Compound  Space group  Case  observed  Method  Remark  Mean electron mass [electron masses]
rhombohedral FeO6Rb2Se2  R-3m  -  -  OFR2  doubtful  6.72
triclinic C8H12N4  P-1  -  -  vdW-DF-cx  doubtful  4.73
trigonal Bi2CaO6  P-31m  biaxially strained by +1% in the (10-10) plane  -  mBJ  -  0.57
triclinic C26H26S2  P-1  at a pressure of 1 GPa  -  mTASK  doubtful  3.71
KAuCl4  P21/c  +2.4% uniaxial strain along [010], other dimensions held  -  WC  -  1.00
C2N2S2Se  Pnma  at 1 GPa  -  r²SCAN+D3(BJ)  -  0.74
SrCa2As2  P-3m1  -  -  DFT-LDA  -  0.64
BeCd2Se2Te  P3m1  -  -  DFT-LDA  -  0.09
rhombohedral PtS7Sn3Te  R3m  -  -  DFT (PBEsol)  -  0.83
C12H12N2Te2  P-1  +1.2% uniaxial strain along [001]  -  r²SCAN+D3(BJ)  -  1.20
orthorhombic BrClFH3Sn  Pnma  -  -  TASK  doubtful  3.97
tetragonal CsHgLiTe2  I-4m2  -  -  DFT (PBEsol)  -  0.11
cubic CaF2  Fm-3m  +1% uniaxial deformation along [111]  -  r2SCAN meta-GGA  -  0.56
orthorhombic HgMg3S3Se  Amm2  -  -  HSE12s  -  0.21
tetragonal Ga2Te5  I4/m  sheared by +1.12% between the [001] and [100] axes  -  AM05  doubtful  0.16
rhombohedral BO3V  R-3  -  -  r2SCAN meta-GGA  not the ground state  4.20
cubic perovskite O3SiSr  -  (001)-plane biaxial strain: -1.5%, cell clamped out of plane  -  rSCAN  -  0.35
tetragonal B2PbSe4  I422  -  -  TASK  doubtful  0.68
rhombohedral CdHLiSe  R-3m  -  -  r²SCAN+rVV10  -  0.23
Cd4ZnS5  R3m  -  -  mBJ  -  0.25
triclinic Au5LaS4  P-1  -  -  r2SCAN meta-GGA  -  0.37
CaK2Se2  P-3m1  +1.6% biaxial strain in the (10-10) plane, other dimensions held  -  GLLB-SC  -  0.33
Ca3SiN3  R-3  -  -  SCAN  -  1.53
orthorhombic CH2ClI  Pna2_1  -  -  r2SCAN meta-GGA  -  1.37
C6H14N4O4Te2  P-1  -  -  DFT-LDA  -  4.26
triclinic C14H14N4O6  P-1  at a pressure of 2 GPa  -  r²SCAN+D3(BJ)  -  3.39
wurtzite CdSe  P6_3mc  -1.2% uniaxial deformation along [1-100]  unstrained CdSe (P63mc): electron mass 0.13 m_e (mean value)  HSE06 hybrid DFT  -  0.11
tetragonal At2Cl2Cs2Sn  I4/mmm  at a pressure of 0.5 GPa  -  mTASK  doubtful: the result may have an error that comes from the set-up or the analysis  0.30
LiScZr2O6  R3  -  -  HSE06 hybrid DFT  -  1.89
tetragonal HfLi4S4  I-42m  -  -  r2SCAN meta-GGA  -  0.72
hexagonal MgMoN2  P6_3/mmc  (0001)-plane biaxial strain: +3%, cell clamped out of plane  -  optB88-vdW  -  0.57
C6H12N2O8  P-1  at 2 GPa  -  r²SCAN+D3(BJ)  doubtful  4.08